Simulation summary

formula; space group; system; functional; remark; work function [eV]
Al2InNi3; P4/mmm, #123; (101) slab, 11.1 Å thick layer; DFT-LDA; -; 4.4
CdSn3Te4; P4/mmm, #123; (110) slab, 9.3 Å thick layer; r2SCAN meta-GGA; doubtful; 4.1
GaPd2SiSr; P4/nmm, #129; (100) slab, 6.4 Å thick layer; r2SCAN meta-GGA; -; 3.5
AlGa2Ta; -; thin film exposing the (100) face, ~11 Å thick ({110} of the parent tetragonal lattice); r2SCAN meta-GGA; -; 4.3
AgF4Pd; C2/m, #12; (100) slab, 7.1 Å thick layer; DFT (PBEsol); doubtful; 6.5
Al2La2Se; -; thin film exposing the (11-20) face, with a thickness of about 9 Å, orientation given in the ordered crystal's own axes; HSE06 hybrid DFT; doubtful: this k-mesh is coarse for a metal; 3.5
Al3Cu2NiY3; P-62m, #189; (10-10) slab, 6.0 Å thick layer; DFT-LDA; -; 2.6
Al3Ni4Zn; P4/mmm, #123; (110) slab, 8.1 Å thick layer; HSE06 hybrid DFT; -; 4.8
Al3CuFe2; -; thin film exposing the (110) face, thickness ~8 Å, Ag replacing the outermost Cu atoms; r2SCAN meta-GGA; doubtful; 4.5
Pt3Si4Zr2; Cmce, #64; (110) slab, 10.1 Å thick layer; mBEEF; -; 4.7
PtTe5; -; thin film exposing the (100) face, thickness ~10 Å, S replacing the outermost Te atoms; mTASK; -; 5.6
HfSc5Zn6; -; thin film exposing the (010) face, film thickness ~14 Å, {110}-oriented with respect to the parent cubic axes, Lu in place of the outermost Sc; SOGGA; -; 3.6
ordered Ge0.4Si0.6C; Imm2, #44; two-dimensional structure, 2 layers thick; r²SCAN+rVV10; doubtful; 4.7
AgCrSe3Sn; Cmcm, #63; (010) slab, 14.4 Å thick layer; r2SCAN meta-GGA; -; 4.7
VZnGa2; -; (100) film, about 9 Å thick; HSE06 hybrid DFT; doubtful; 4.3
RuIn3; -; (100) film, about 7 Å thick, with Pb for the outermost In; DFT (PBEsol); -; 4.1